Calculated properties

According to HSE06 on r2SCAN geometries, heavily Mo-doped In2O3 (Ia-3) with 3.12% substitution on the In sublattice (9.5×10²⁰ cm⁻³) (ordered neutral dopants, site CN = 6 (O neighbors), undoped-host lattice (r2SCAN), site sym. -3, w/o SOC) (remark: this method missed its lab check; another form is close in energy, and other methods may prefer it; other states lie between the host-like edges) has a calculated change in E_g with doping (host-like valence edge to host-like conduction edge) of 0.135 eV.
At the HSE06 on r2SCAN geometries level, a Zn atom (bonded to 4 O at 1.93 to 2.08 Å) in a-InZnO (In:Zn = 1:1) (pristine, quenched model 7) (remark: such values missed their lab check; a learned potential made the glass) shows a C_Q (e²qQ/h) of ⁶⁷Zn of 22.0 MHz.
At the HSE06 level, N on O's site with added H near the interface of amorphous Al2O3 on amorphous InGa3Zn2O8 (2.5 Å into the amorphous InGa3Zn2O8 from interface 1) (remark: one site in one model; includes a wider rearrangement of the stack; not checked against measurements) shows a H dissociation energy to interstitial H 5.5 Å into a-InGa3Zn2O8, E_F at the CBM of a-InGa3Zn2O8 of 0.64 eV.
According to finite-field PBEsol, those unreacted O-H bonds that were held in place (1 per cell) around the step O-HfCl3* + Me2NNH2 → O-HfCl2(NHNMe2)* + HCl (earlier: HfCl4 binds at O-H and loses Cl as HCl) on α-cristobalite SiO2(101) slab bearing 4.9 single silanols (≡Si-OH) per square nanometer of surface (in-plane cell area of 1.6 nm²) (remark: not checked against measurements; each bond is taken as a local mode) has a pre-reaction IR intensity summed over their stretching modes, with the field perpendicular to the surface of 132 km/mol.
According to HSE06, a Ga vacancy with added 2 H near the interface of Al2O3 on As-terminated In0.5Ga0.5As(001) (5.4 Å below the upper Al2O3/As-terminated In0.5Ga0.5As(001) interface (interface 1), in the In0.5Ga0.5As) (remark: one site in one model) has a net spin moment of the cell at charge 0 of 1 μ_B and a Hirshfeld spin on the main spin-bearing atom, As, q = 0 of 0.47 μ_B.
According to rev-vdW-DF2, Ir(CH2CH)(acac) adsorbed on the Ir(100) surface (acac: acetylacetonate) has a r_max(Ir–C), adsorbate-internal bonds of 2.18 Å.
According to RPBE on rescaled rev-vdW-DF2 geometries, Ag_Si in Ti5Si3(0001) (top surface layer, Si/Ti-terminated) (silver relaxes away from the ideal site) (remark: the same calculation in rev-vdW-DF2 missed its lab check on pure metals) has a substitution energy of Ag for Si relative to bulk Ag and bulk Si of 1.64 eV and an E_seg (vs. equivalent site 5.1 Å deep, negative when this site is preferred) of -1.19 eV.
According to r2SCAN+rVV10, the reaction F* + H* → HF(g) (recombinative desorption) at facing atoms of two dimer rows (Ge-F and Sn-H) on clean Ge(001)-(2×1) apart from the reaction site (A = 2.56 nm² per surface cell) (remark: this method missed its lab check on barriers) has a ΔE‡ of 1.45 eV and a reverse activation energy from the adsorbed products of 0.80 eV.
According to rev-vdW-DF2, dissociation of adsorbed Al(CH3)2I into adsorbed Al(CH3)I and CH3 on Al/Cu-terminated η2-CuAl(001) (axis setting b < c < a) (remark: this method missed its lab check) has an activation energy from the adsorbed reactant of 0.20 eV and an E_TS relative to the gas-phase reactant of -1.54 eV.
At the harmonic transition-state theory on RPBE//rev-vdW-DF2 level, Mo(acac)3* → Mo(acac)2* + acac* on B-precovered Mo(110) (24.0 B/nm²) (1.75 nm² cell, acac: acetylacetonate) (remark: the search may have missed a lower arrangement of the layer; DFT didn't follow the whole path; may be too fast, as any rise to the separated fragments isn't counted) shows a log10 of the reactive sticking coefficient at 300 °C of -16.6.
At the HSE06 level, the aluminum–hafnium complex (Al_Y–Hf_Y) in C-type Y2O3 (charge 0, spin 1/2, on the Y site with 6 O at a mean 2.28 Å and the Y site with 6 O at a mean 2.28 Å, about C1 symmetry, nucleus: O with 4 Y at 2.23 to 2.31 Å, 4.09 Å from the atom with the most spin) shows a ¹⁷O principal hyperfine coupling constant (smallest in magnitude) of -16.9 MHz, an oxygen-17 hyperfine interaction tensor eigenvalue with the middle absolute value of -17.6 MHz, a principal component of A(¹⁷O) with the largest absolute value of -29.7 MHz and a core-polarization contribution to the ¹⁷O isotropic hyperfine coupling constant of 2.63 MHz.
At the HSE06 level, yttrium at the indium position (Y_In) in ordered In0.25Al0.75As (space group P-43m, #215) (chemically ordered alloy) shows a sole stable charge state of 0.00 e.
According to r2SCAN, an O atom (bonded to 4 In; 3.08 Å from the defect) at interstitial H (charge -1; as H on metal; nearest metals In at 1.9 Å, In at 2.1 Å, In at 2.9 Å, In at 3.3 Å and In at 3.4 Å) in amorphous In2O3 (remark: such values missed their lab check; a learned potential made the glass; usually not the lowest form at this charge) has a C_Q (e²qQ/h) of ¹⁷O of -1.55 MHz and a quadrupolar asymmetry parameter η_Q of 0.41.
According to HSE06 ΔSCF on r2SCAN geometries, an O atom (of a hydroxyl; neighbours Zn at 2.00 Å (which has 4 O), In at 2.24 Å (5 O), In at 2.52 Å (5 O); H at 0.992 Å; 0.99 Å from the defect) at an O vacancy holding two H (charge +2; as one H on metal and a hydroxyl; the missing O was bonded to 3 In and 1 Zn; nearest metals In at 2.1 Å, In at 2.2 Å, Zn at 2.7 Å, In at 2.7 Å and Zn at 2.9 Å) in amorphous multicomponent oxide with In, Ga and Zn cations in a mole ratio of 3:1:1 (remark: a learned potential made the glass; without the cell's charged background, about 0.2 eV higher per unit of positive charge) has an O 1s binding energy relative to the average for oxygen in the defect-free film of 1.29 eV.
At the r2SCAN with HSE06 band edges level, rhodium at the zirconium position (Rh_Zr) in ordered Hf0.5Zr0.5O2 (space group P-1, #2) (ordered alloy, chemical potentials referenced to the elemental phases) (remark: not checked against measurements) shows a formation energy with the Fermi level at midgap of 9.42 eV and a most stable charge state with the Fermi level at midgap of -1 e.
According to CCSD(T)//ωB97X-D3(BJ), the gas-phase dissociation Ta(NtBu)(OH) → Ta(OH) + NtBu (remark: not checked against measurements; spin-contaminated) has a BDE at 0 K of 6.24 eV.
At the RPBE//r2SCAN+rVV10 level, the reaction Al(CH3)2* + H* → AlCH3* + CH4(g) (elimination from an adsorbed fragment; the group's CH3 leaves with the other site's H) at two bonded surface atoms (Ga-H and N-Al(CH3)2) on otherwise uncovered (10-10) surface of GaN (A = 1.32 nm² per surface cell) (remark: not checked against measurements; the initial surface has a lower form; the surface rearranged as it relaxed) shows an E_rxn to fully separated products of 0.30 eV and a ΔE(ads. products), pre-desorption reaction energy of 0.45 eV.
According to DD-r2SCAN, N on O's site in anatase TiO2 (space group I41/amd) (net spin 1 μB at charge +6 and 0 μB at charge +5, in a metastable form at charge +6) (remark: it has rearranged away from the named sites; one charge is never the lowest (negative U); an unsure charge correction; the carrier changes its orbital on the way; the host also self-traps holes; from an extrapolated curve; such barriers missed their lab check, and real ones can be far lower) has a classical hole trapping barrier from configuration-coordinate potential energy curves, defect charge +5 before capture of 0.07 eV and a Marcus barrier for valence-band hole capture by the +5 charge state of 0.07 eV.
At the r2SCAN level, an O atom (bonded to 2 Ga and 1 Zn; 3.29 Å from the defect) at interstitial H (charge -1; as H on metal; nearest metals Zn at 1.6 Å, Ga at 1.8 Å, Ga at 2.4 Å, Ga at 2.8 Å and Ga at 2.9 Å) in amorphous In-Ga-Zn oxide (In:Ga:Zn = 1:4:1) (remark: such values missed their lab check; a learned potential made the glass; usually not the lowest form at this charge; includes a lasting rearrangement of the glass) shows a C_Q (e²qQ/h) of ¹⁷O of 2.07 MHz and a quadrupolar asymmetry parameter η_Q of 0.85.
According to RPBE//r2SCAN+rVV10, the ligand transfer F* + SiF3Cl → Cl* + SiF4, which hands Cl to a top Ga atom (originally bonded to 3 F and 2 O) on fluorinated β-Ga2O3(010), θ(F) = 11.6 nm⁻² (surface area of 1.37 nm² per cell) (remark: not checked against measurements; the ligand ends on another atom; the surface is metastable, as it has a lower form) has a reaction energy ΔE = E(separated products) − E(separated reactants) of -0.68 eV.
At the ωB97M-V/C-PCM//B3LYP-D4 level, the aqueous cleavage of the Si-N bond of SiF3-NHBH2 (a cluster model of SiBN) by F⁻ (3 further explicit waters, etchant at 1 mol/L, associative path) (remark: this method missed its lab check; ωB97M-V's Si-N barriers are far below those from measured etch rates) shows a Gibbs free energy of activation ΔG‡ at 25 °C for the greatest climb from the reactants or any previously reached minimum of 78.1 kJ/mol and a base-10 logarithm of the per-bond Eyring rate in s⁻¹ at 25 °C and an etchant concentration of 1 mol L⁻¹ of -0.9.
At the rev-vdW-DF2 level, one O atom adsorbed on bare NiSi(010) (Pnma, b < a and b < c) (remark: not checked against measurements; probably depends on the cell's size; the thin slab distorts; the surface is metastable, as it has a lower form) shows an energy change on adsorbing an isolated atom on the surface (negative if bound) of -6.719 eV.
According to HSE06 ΔSCF on r2SCAN geometries, an O atom (neighbours Zn at 1.88 Å (which has 4 O), Zn at 1.96 Å (4 O), Zn at 1.97 Å (4 O), Zn at 2.04 Å (3 O); 3.03 Å from the defect) at interstitial H (charge -1; as H on metal; nearest metals Zn at 1.6 Å, Ga at 2.1 Å, Ga at 2.4 Å, Zn at 3.0 Å and Zn at 3.1 Å) in a-GaZnO (Ga:Zn = 1:1) (remark: not checked against measurements; a learned potential made the glass; usually not the lowest form at this charge; without the cell's charged background, about 0.2 eV higher per unit of positive charge) has an O 1s binding energy relative to the average for oxygen in the defect-free film of -0.48 eV.
At the r2SCAN level, Si3Ge (P-4m2) with Ti on 6.25% of the Ge sites (7.5×10²⁰ cm⁻³) (ordered alloy, periodic array of neutral dopants, at the undoped r2SCAN lattice, no spin-orbit coupling) (remark: not checked against measurements) shows a mean energy E_d − E_v of the Ti-derived d level within the conduction band of 1.24 eV, an energy above the valence band edge of the bottom of the conduction-band Ti d level of 0.58 eV, an energy above the valence band edge of the top of the Ti d level in the conduction band of 2.50 eV, a Ti d-level occupancy (level in the CB) of 0.0 % and a percentage titanium character of the resonant Ti d level in the conduction band of 54 %.